Calculations on Fd-3m Ge(111) on Fm-3m Li2S(111) with r²SCAN+rVV10 with HSE06 band edges yield a valence-band offset (Ge minus Li$_{2}$S) of 1.33 eV and a conduction-band offset (Ge minus Li$_{2}$S) of -2.32 eV.
With r²SCAN+rVV10 with HSE06 band edges, we obtain for the ZnS(100) (F$\bar{4}$3m)/HfZrO$_{4}$(001) (P$\bar{1}$) [baddeleyite (001)] heterojunction a valence-band offset (ZnS minus HfZrO$_{4}$) of 2.35 eV and a conduction-band offset (ZnS minus HfZrO$_{4}$) of 0.389 eV.
Calculations on the MoSe$_{2}$(0001) (P6$_{3}$/mmc)/MgTe(10$\bar{1}$0) (P6$_{3}$mc) heterojunction with r²SCAN+rVV10 with HSE06 band edges yield a valence-band offset (MoSe$_{2}$ minus MgTe) of 0.343 eV and a conduction-band offset (MoSe$_{2}$ minus MgTe) of -1.37 eV.
Calculations on Fm-3m SrO(100) on Cmc21 SrBi2Ta2O9(100) with r²SCAN+rVV10 with HSE06 band edges yield a valence-band offset (SrO minus SrBi$_{2}$Ta$_{2}$O$_{9}$) of 0.793 eV and a conduction-band offset (SrO minus SrBi$_{2}$Ta$_{2}$O$_{9}$) of 1.83 eV.